Calculated properties

Crystal, Space group, Case, Functional, Remark, Energy to exchange two nearby atoms [eV]
intermetallic Ca₂AuZn₇, P4̄m2, "Au/Zn site exchange, charge: 0", r2SCAN meta-GGA, -, -0.16
MgNi3B2, P6422, "Mg and Ni on each other's sites, charge: 0", r2SCAN meta-GGA, -, 2.33
ordered MoSe₀.₅S₁.₅, P6̄m2, "S/Se site exchange, charge: 0", r2SCAN+rVV10, -, -0.13
O₇Rb₂Se₂, C2/c, "O/Se site exchange, charge: 0", r2SCAN meta-GGA, "ends as another defect, in which an exchanged atom lies far from the site that it was given", 5.04
M-LiO₈Ta₃, -, "Li/Ta site exchange, charge: 0", r2SCAN meta-GGA, -, 2.02
C2H5KN3O4PS, P-1, "N and O on each other's sites, charge: 0", r2SCAN+rVV10, -, 0.63
rubidium cadmium chloride Rb₄CdCl₆, R3̄c, "Cd/Rb site exchange, charge: 0", r2SCAN+rVV10, -, 1.27
holmium palladium germanide HoPd₂Ge₂, I4/mmm, "Ge/Pd site exchange, charge: 0", r2SCAN meta-GGA, -, 1.59
LaRu2Si2, I4/mmm, "Ru and Si on each other's sites, charge: 0", r2SCAN meta-GGA, -, 3.93
CaC2-type barium peroxide, -, "Ba/O site exchange, charge: 0", r2SCAN meta-GGA, "ends as another defect, in which an exchanged atom lies far from the site that it was given", 7.89
scheelite-type strontium molybdate, I4₁/a, "Mo/Sr site exchange, charge: 0", r2SCAN meta-GGA, "ends as another defect, in which an exchanged atom lies far from the site that it was given", 6.39
europium platinum silicide EuPt₂Si₂, P4/nmm, "Pt/Si site exchange, charge: 0", r2SCAN meta-GGA, -, 1.56
TmBe13, Fm-3c, "Be and Tm on each other's sites, charge: 0", r2SCAN meta-GGA, "ends as another defect, in which an exchanged atom lies far from the site that it was given", 5.74
Si2BAs, I-42d, "As and Si on each other's sites, charge: 0", r2SCAN meta-GGA, -, 0.85
niobium sulfide Nb₁₄S₅, Pnma, "Nb/S site exchange, charge: 0", r2SCAN meta-GGA, -, 1.88
silver palladium oxide Ag₂PdO₂, Immm, "Ag/Pd site exchange, charge: 0", r2SCAN meta-GGA, -, 1.31
intermetallic NiBi₃, Pnma, "Bi/Ni site exchange, charge: 0", r2SCAN+rVV10, -, 3.23
copper zinc aluminum sulfide CuZn₂AlS₄, I4̄2m, "Cu/Zn site exchange, charge: 0", r2SCAN meta-GGA, -, 0.32
CNTi₂, P4/mmm, "C/N site exchange, charge: 0", r2SCAN meta-GGA, -, 0.02
Cr3Si-type PtTi₃, -, "Pt/Ti site exchange, charge: 0", r2SCAN meta-GGA, -, 1.60
intermetallic CaMg₂Ni₉, R3̄m, "Ca/Mg site exchange, charge: 0", r2SCAN meta-GGA, -, 0.56
monoclinic B₃Ni₄, -, "B/Ni site exchange, charge: 0", r2SCAN meta-GGA, -, 2.00
Cu2CdO4, I41/a, "Cd and Cu on each other's sites, charge: 0", r2SCAN meta-GGA, -, 3.11
dicalcium germanide, Pnma, "Ca/Ge site exchange, charge: 0", r2SCAN meta-GGA, -, 5.07